When RuTiV2 in F-43m, No. 216 is calculated with r2SCAN+SOC, the formation energy is -0.31 eV/atom.

We ran r2SCAN meta-GGA on sodium-site lead in NaRbS in P4/nmm, No. 129 (1 in every 8 substituted) and found that its lattice constant a is 4.679 Å, its lattice constant c is 7.850 Å, its mean distance from the doped site to its 4 nearest neighbours is 3.007 Å and its change in volume per atom is 3.399 %.

When the (010) As2CdGeRb surface in P-1, No. 2 (15.6 Å slab) is calculated with r2SCAN meta-GGA, the surface energy is 0.31 J/m2.

We ran MACE-MPA-0 (machine-learned potential) on the (100) surface of Mg4PdAl in I422 (16.8 Å film) and found that its surface energy is 0.86 J/m2.

When the (001) Mn2Pd3 surface in I4/mmm, No. 139 (15.5 Å slab) is calculated with DFT (PBEsol) (remark: not the ground state), the density of states within about 0.2 eV of the Fermi level is 0.471 states/eV per atom, the spin polarisation near the Fermi level is -16.52 % and the largest spin moment on one atom is 3.883 μB.

When the (100) AsCuPd6 surface in I4/mmm, No. 139 (10.1 Å slab) is calculated with HSE06 hybrid DFT, the calculated band gap is 0.00 eV.

We ran DFT (PBEsol) on titanium-site zirconium in Ir5Sc4Ti in P4/mmm, No. 123 (1 in every 4 substituted) and found that its density of states within about 0.4 eV of the Fermi level is 0.460 states/eV per atom.

When Ta substituting for Ti in TiMoCu in P4/nmm (1 in 8) is calculated with MACE-MPA-0 (machine-learned potential), the substitution energy is 0.44 eV.

When the (001) AlCu2 surface in Cmcm, No. 63 (6.4 Å slab) is calculated with WC, the work function is 4.61 eV.

When the (001) Co4Ni surface in C2/m, No. 12 (10.5 Å slab) is calculated with DFT (PBEsol), the net magnetic moment is 1.48 μB/atom.

When La2Ir4InGa3 in P-4m2 is calculated with DFT (PBEsol), the elastic constant C33 is 203.7 GPa, the elastic constant C44 is 31.01 GPa and the Poisson's ratio (Hill average) is 0.383.

We ran HSEsol+SOC on the (110) MgRh2Ta surface in P4/mmm, No. 123 (6.4 Å slab) (remark: doubtful: it includes the strain energy of another functional's geometry) and found that its surface energy is 2.12 J/m2.

When the (10-10) surface of Pd6Ge2S in P-62m (6.0 Å film) is calculated with r2SCAN meta-GGA, the calculated band gap is 0.00 eV.

We ran r2SCAN meta-GGA on gallium-site lithium in GaGeSnY2 in P21/m, No. 11 (1 in every 6 substituted) and found that its substitution energy is 0.84 eV.

We ran EAM (force field) on Co4TiZr7 in P1, No. 1 (mid pair) (remark: doubtful: it relaxed to a cell whose proportions differ from the given one's by over 8%) and found that its interaction energy of the pair (negative for attraction) is 0.038 eV.

When Cd2SeTe in P4/nmm is calculated with r2SCAN+rVV10, the lattice constant a is 4.156 Å and the lattice constant c is 11.75 Å.